- one H atom on a free-standing graphene sheet with a double-vacancy defect: RPBE-D3(0) on r2SCAN+rVV10 geometries (remark: r2SCAN+rVV10 missed the one such barrier measured; partly strain, at r2SCAN+rVV10's lattice constant) energy of the penetration transition state with respect to the isolated atom -2.07 eV, E$_{TS}$ for penetration relative to ½ H$_{2}$ 0.22 eV, TS energy for passing through the layer relative to the pristine-layer adatom -1.24 eV
- isolated Sc atom on substrate-free single-layer h-BN with a 21.8° misorientation tilt boundary of pentagons and heptagons having homonuclear N-N bonds: RPBE on r2SCAN+rVV10 geometries (remark: the same calculation in r2SCAN+rVV10 missed its lab check; the highest hop lies on one face, not in the crossing) transition-state energy relative to the isolated atom, for passage through the sheet 0.78 eV, energy at the top of the pass-through path measured from the adatom state on the pristine monolayer 0.72 eV